Computed values

- MnMoN2 (space group P-6m2, hexagonal), at the lattice parameters of WMoN2: GGA-PBE density of states within about 0.2 eV of the Fermi energy 0.734 states/eV per atom, ⟨vF⟩ 1.663 10⁵ m/s, spin polarization around the Fermi energy 23.55 %, maximum site-projected spin moment 3.221 Bohr magnetons
- Os2CdZn4Ga (space group R-3m, rhombohedral), at p = 16 GPa: LDA density of states within about 0.2 eV of the Fermi energy 0.331 states/eV per atom
- PdFe2Co (space group P-6m2, hexagonal), at the lattice parameters of MnFe2Co: GGA-PBE (remark: doubtful) density of states within about 0.2 eV of the Fermi energy 1.554 states/eV per atom, spin polarization around the Fermi energy 29.03 %
- HfTaTi2Si4 (space group Pmm2, orthorhombic), at p = 3 GPa: RPBE density of states within about 0.2 eV of the Fermi energy 0.580 states/eV per atom
- ScTaGe4 (space group F222, orthorhombic): vdW-DF-cx density of states within about 0.2 eV of the Fermi energy 0.350 states/eV per atom
- RuIr (space group P4/mmm): GGA-PBE density of states within about 0.2 eV of the Fermi energy 0.948 states/eV per atom, ⟨vF⟩ 6.691 10⁵ m/s
- AgPt2ScO4 (space group Immm, orthorhombic): GGA-PBEsol density of states within about 0.2 eV of the Fermi energy 0.633 states/eV per atom
- FeTi2S2Se2 (space group C2/m, monoclinic): GGA-PBE density of states within about 0.2 eV of the Fermi energy 0.642 states/eV per atom